Computed values

At the DFT (r2SCAN) level, tantalum nitride (Fm$\bar{3}$m, cubic) (under [111] uniaxial tensile stress) (remark: in r2SCAN the structure is unstable, or nearly so, even before it's strained) shows a lateral strain ε$_{lat}$ normal to the plane containing the load axis and [1$\bar{1}$0] at 15% longitudinal tensile strain of -5.6 %, a lateral strain ε$_{lat}$ normal to the plane containing the load axis and [1$\bar{1}$0] at 17.5% longitudinal tensile strain of -6.2 %, a lateral strain ε$_{lat}$ normal to the plane containing the load axis and [1$\bar{1}$0] at 20% longitudinal tensile strain of -6.7 %, a lateral strain ε$_{lat}$ normal to the plane containing the load axis and [1$\bar{1}$0] at 22.5% longitudinal tensile strain of -7.1 %, a lateral strain ε$_{lat}$ normal to the plane containing the load axis and [1$\bar{1}$0] at 25% longitudinal tensile strain of -7.4 % and a lateral strain ε$_{lat}$ normal to the plane containing the load axis and [1$\bar{1}$0] at 27.5% longitudinal tensile strain of -7.6 %.
According to rev-vdW-DF2 on r2SCAN+rVV10 geometries, one Co atom on free-standing pristine monolayer 1T-HfS2 (remark: not checked against measurements) has a through-plane migration barrier across the sheet from the landing site of 2.24 eV.
At the r2SCAN+rVV10//rev-vdW-DF2 level, TaCl adsorbate on Al$_{3}$Ta(110), Al-terminated (remark: the same calculation in rev-vdW-DF2 missed its lab check) shows a formation energy with Ta(s), HCl(g) and H$_{2}$(g) as reference states of -0.28 eV.
According to r2SCAN with semicore states, an O atom (bonded to 1 In and 3 Ga at 1.92 to 2.26 Å) in amorphous InGaZnO_x (In/Ga/Zn molar ratio 1/2/1) (pristine structure from quench run 1) (remark: such values missed their lab check; a learned potential made the glass) has an oxygen-17 quadrupolar coupling C_Q of 2.03 MHz.